{"compound": "HgTeI", "space_group": "C2/m", "method": "r2SCAN+rVV10", "mass per unit volume [g/cm³]": 6.85, "signed distance to the hull of all other phases (positive above) [meV/atom]": 21, "atomisation energy per atom [eV per atom]": 1.80}
{"compound": "SrZr3O", "space_group": "Cmcm", "method": "r2SCAN", "G [GPa]": 33, "elastic modulus [GPa]": 85}
{"compound": "Sc6FeSb2", "space_group": "P-62m", "method": "PBEsol", "bulk elastic modulus [GPa]": 82}
{"compound": "Ta3W", "space_group": "Immm", "method": "r2SCAN", "calculated E_g [eV]": 0.00}
{"compound": "Bi3AsTe6", "space_group": "R3m", "method": "r2SCAN+rVV10", "mass per unit volume [g/cm³]": 7.33, "signed distance to the hull of all other phases (positive above) [meV/atom]": 21, "atomisation energy per atom [eV per atom]": 2.75}
{"compound": "Ca4Zr3NbV8O32", "space_group": "I-42m", "method": "r2SCAN", "V/N [Å³/atom]": 12.5}
{"compound": "Ba5Bi5O13(20-3) surface", "space_group": "C2", "method": "r2SCAN", "γ_surf [J/m^2]": 0.40}
{"compound": "Ti2Mn", "space_group": "I4/mmm", "method": "r2SCAN", "maximum local magnetic moment [Bohr magnetons]": 0.62, "magnetic polarization J [T]": 0.30, "unsigned degree of spin polarisation at E_F [%]": 57, "energy advantage of parallel spin alignment over the best alternative arrangement [meV per magnetic atom]": -27}
{"compound": "Pd9GaSn2", "space_group": "I4mm", "system": "chlorine in an interstitial position (Cl_i)", "method": "r2SCAN", "effective volume of one added chlorine atom [Å³]": 31.7, "net cell magnetic moment change ΔM for one added Cl atom [Bohr magnetons]": 0.00}
{"compound": "MgBe2S3", "space_group": "Cc", "system": "carriers: electrons", "method": "HSE06 with spin-orbit coupling where it matters, over all directions", "CBM effective mass [m0]": 0.40}
{"compound": "CoTeO4", "space_group": "P21/c", "system": "face: (1 0 0)", "method": "a learned potential, on slabs that it relaxed and DFT didn't", "Wulff-averaged surface energy from slabs optimized by a machine learning interatomic potential without DFT relaxation [J/m^2]": 1.38, "relative area of the predominant {hkl} family on the equilibrium crystal shape (ECS), from MLIP-optimized slabs without DFT reoptimization [%]": 16, "flatness of the Wulff polyhedron based on surface slabs relaxed only with a machine-learned force field": 1.003, "equilibrium crystal shape (ECS) elongation from MLFF-relaxed slabs without DFT relaxation": 1.23, "equilibrium morphology sphericity (slabs optimised by ML potential, not by DFT)": 0.96, "area fraction of {100} facets in the Wulff shape (MLIP-relaxed slabs, no DFT relaxation) [%]": 0.00}
{"compound": "Zr4GaN2", "space_group": "P63/mmc", "method": "PBEsol", "remark": "the magnetic order is undecided", "net magnetic moment μ [Bohr magnetons per atom]": 0.06}